Calculated properties

r2SCAN+rVV10 predicts that vacancy-compensated Ga-doped Pca2₁ ZrO₂, Ga on 6.25% of cation sites and vacancies on 1.56% of O sites ((001) thin film, +3% epitaxial strain, one Zr₃₀Ga₂O₆₃ SQS supercell, lowest unconstrained path found for ferroelectric switching of 32 f.u.) (remark: not checked against measurements; the polar phase is strongly distorted) has an energy barrier to polarisation reversal, ΔEb of 53.2 meV per formula unit.